First-principles data

an O vacancy with added 2 H near the interface of amorphous SiO2 on amorphous InGaZnO4, 2.2 Å into the amorphous InGaZnO4 from interface 2 | HISS (remark: one site in one model; one charge is only metastable; the glass itself may hold the carrier; the passivant doesn't stay bonded at the defect; a nearby site is lower; a lower state of another sort isn't counted; includes a wider rearrangement of the stack; an unsure charge correction; the same calculation in HSE06 missed its lab check) | +4/+3 CTL referenced to the VBM of amorphous InGaZnO₄ 4.28 eV
O vacancy with added H and F near the interface of amorphous Al₂O₃ on amorphous InGaZnO₄, 5.1 angstroms inside the Al₂O₃ (amorphous) from interface 1 | HISS (remark: one site in one model; one charge is only metastable; the same calculation in HSE06 missed its lab check) | +2/+1 CTL referenced to the VBM of amorphous InGaZnO₄ 6.46 eV | +2/0 CTL referenced to the VBM of amorphous InGaZnO₄ 4.20 eV
C_O-H complex near the a-HfO₂/a-InGaZnO₄ interface, 0.9 angstroms inside the InGaZnO₄ (amorphous) from interface 1 | HSE06 (remark: one site in one model; a metastable level; the glass itself may hold the carrier; includes a wider rearrangement of the stack; an unsure charge correction; this method missed its lab check) | +4/+3 CTL referenced to the VBM of amorphous InGaZnO₄ 2.24 eV